First-principles data

HSE06 on r2SCAN geometries run on amorphous In-Zn-O with In:Zn = 1:2, O atom (bonded to 1 In and 3 Zn; 3.94 Å from the defect) at an O vacancy holding two H (charge +2; as one H on metal and a hydroxyl; the missing O was bonded to 2 In and 2 Zn; nearest metals In at 2.1 Å, Zn at 2.1 Å, Zn at 2.4 Å, In at 2.8 Å and Zn at 3.0 Å) (remark: such values missed their lab check; a learned potential made the glass) finished: ¹⁷O quadrupolar coupling constant C_Q = 3.21 MHz